WSTe, 2D sheet, double layer, interlayer rotation 180°, S at the W top site / PET-OMat-S+D3(BJ) (machine-learned potential) / interlayer binding energy of the bilayer: 0.596 J/m^2
Bi2SeTe2, 2D sheet, double layer, interlayer rotation 180°, Te at the Se top site / PBE+D3(BJ) / interlayer binding energy of the bilayer: 0.223 J/m^2
HfS2, 2D sheet, bilayer, 0° twist, S atop S / PET-MAD-S 1.6+D3(BJ) (machine-learned potential) / interlayer binding energy of the bilayer: 0.222 J/m^2
BN, 2D sheet, bilayer, 0° twist, N atop N / r²SCAN+rVV10 / interlayer binding energy of the bilayer: 0.234 J/m^2
WS2, 2D sheet, bilayer, parallel stacking, S above a hollow site / rev-vdW-DF2 / interlayer binding energy of the bilayer: 0.359 J/m^2
InS, 2D sheet, bilayer, 0° twist, S atop S / PBE+D3(BJ) / interlayer binding energy of the bilayer: 0.177 J/m^2
GaSe, 2D sheet, parallel bilayer, Se-on-Ga stacking / PBE+D3(BJ) / interlayer binding energy of the bilayer: 0.293 J/m^2
InGaS2, sheet, two layers, turned 180°, S over Ga / PET-OMat-S+D3(BJ) (machine-learned potential) / interlayer binding energy of the bilayer: 0.284 J/m^2
InSe, 2D sheet, 2L, θ = 180°, Se atop Se / r²SCAN+rVV10 / interlayer binding energy of the bilayer: 0.134 J/m^2
SnS2, 2D sheet, parallel bilayer, S-on-Sn stacking / PBE+D3(BJ) / interlayer binding energy of the bilayer: 0.282 J/m^2
SnZnSe2, sheet, two layers, parallel, Se over Zn / PET-OMAD-S+D3(BJ) (machine-learned potential) / interlayer binding energy of the bilayer: 0.545 J/m^2
PbBr2, 2D sheet, parallel-stacked bilayer with Br directly above non-interfacial Br / optB88-vdW / interlayer binding energy of the bilayer: 0.240 J/m^2
BiScSe2Te, 2D sheet, parallel bilayer, Te-on-Sc stacking / PBE+D3(BJ) / interlayer binding energy of the bilayer: 0.378 J/m^2
BSb, 2D sheet, 2L, θ = 180°, Sb atop Sb / DFT (LDA) / interlayer binding energy of the bilayer: 0.201 J/m^2
Ga2TeSe, 2D sheet, bilayer, parallel stacking, Te above a hollow site / r²SCAN+D3(BJ) / interlayer binding energy of the bilayer: 0.252 J/m^2
ZnSnTe2, 2D sheet, bilayer, parallel stacking, Te above a hollow site / r²SCAN+D3(BJ) / interlayer binding energy of the bilayer: 0.261 J/m^2